a-In–Ga–Zn–O with cation ratio In:Ga:Zn = 2:1:2, O atom (bonded to 1 In, 1 Ga and 1 Zn; 1.74 Å from the defect) at interstitial H (charge +1; as a hydroxyl; nearest metals Ga at 2.4 Å, In at 2.4 Å, In at 2.7 Å, Zn at 2.8 Å and Zn at 3.0 Å) by HSE06 on r²SCAN geometries (remark: such values missed their lab check; a learned potential made the glass) -> ¹⁷O C_Q -4.56 MHz
amorphous InGaZnO4 of low density (5.53 g/cm³), O atom (neighbours In at 2.03 Å (which has 5 O), In at 2.09 Å (6 O), In at 2.16 Å (4 O); 3.35 Å from the defect) at an O vacancy (charge 0; the missing O was bonded to 3 In and 1 Ga; nearest metals In at 1.7 Å, Ga at 1.8 Å, In at 2.4 Å, In at 2.6 Å and Zn at 3.3 Å) by DFT (r2SCAN) (remark: such values missed their lab check; a learned potential made the glass; the sign means little, as η is near 1) -> ¹⁷O C_Q 5.04 MHz, EFG tensor asymmetry 0.97
amorphous In-Zn oxide (In:Zn = 5:1), O atom (bonded to 3 In; 3.32 Å from the defect) at interstitial H (charge -1; as a hydroxyl; nearest metals In at 2.7 Å, In at 2.8 Å, In at 2.8 Å, In at 2.8 Å and In at 2.9 Å) by DFT (r2SCAN) (remark: such values missed their lab check; a learned potential made the glass; metals trap two of the electrons, and in HSE06 such forms are almost never as stable as charge +1; includes a lasting rearrangement of the glass) -> ¹⁷O C_Q 4.97 MHz, EFG tensor asymmetry 0.24
a-In–Ga–Zn–O with cation ratio In:Ga:Zn = 3:2:1, O atom (bonded to 2 Ga and 1 Zn; to 1 In, 2 Ga and 1 Zn without the defect; 2.39 Å from the defect) at an O vacancy holding one H (charge +1; as H on metal; the missing O was bonded to 2 In and 2 Ga; nearest metals Ga at 2.1 Å, In at 2.2 Å, In at 2.2 Å, Ga at 2.4 Å and In at 3.5 Å) by LAK on r²SCAN geometries (remark: such values missed their lab check; a learned potential made the glass) -> ¹⁷O C_Q 3.58 MHz
a-In–Ga–Zn–O with cation ratio In:Ga:Zn = 3:1:2, O atom (bonded to 2 In and 2 Zn; 3.52 Å from the defect) at an O vacancy holding one H (charge -1; as H on metal; the missing O was bonded to 1 In, 1 Ga and 2 Zn; nearest metals Zn at 1.9 Å, Ga at 1.9 Å, Zn at 2.4 Å, In at 3.2 Å and Ga at 3.4 Å) by DFT (r2SCAN) (remark: such values missed their lab check; a learned potential made the glass; it may ionize in a larger cell; metals trap two of the electrons, and in HSE06 such forms are almost never as stable as charge +1) -> ¹⁷O C_Q -1.62 MHz, EFG tensor asymmetry 0.76
a-In–Ga–Zn–O with cation ratio In:Ga:Zn = 1:1:4, O atom (bonded to 4 Zn at 1.92 to 2.01 Å), sample 2, generated by quenching, no defect introduced by DFT (r2SCAN) (remark: such values missed their lab check; a learned potential made the glass) -> ¹⁷O C_Q 3.03 MHz, EFG tensor asymmetry 0.78
a-In-Ga-O (cation ratio In:Ga = 1:1), O atom (of a hydroxyl; neighbours In at 2.24 Å (which has 6 O), In at 2.28 Å (5 O), In at 2.29 Å (6 O); H at 0.976 Å; 0.98 Å from the defect) at interstitial H (charge -1; as a hydroxyl; nearest metals In at 2.6 Å, In at 2.7 Å, Ga at 2.8 Å, In at 2.8 Å and In at 3.0 Å) by DFT (r2SCAN) (remark: such values missed their lab check; a learned potential made the glass; the structure isn't a minimum in HSE06; metals trap two of the electrons, and in HSE06 such forms are almost never as stable as charge +1; includes a lasting rearrangement of the glass) -> ¹⁷O C_Q -5.70 MHz, EFG tensor asymmetry 0.19
a-In-Ga-O (cation ratio In:Ga = 3:1), O atom (bonded to 3 In; 3.32 Å from the defect) at an O vacancy holding one H (charge +1; as H on metal; the missing O was bonded to 3 In and 1 Ga; nearest metals Ga at 1.7 Å, In at 2.2 Å, In at 2.5 Å, Ga at 3.3 Å and In at 3.4 Å) by HSE06 on r²SCAN geometries (remark: such values missed their lab check; a learned potential made the glass) -> ¹⁷O C_Q 5.87 MHz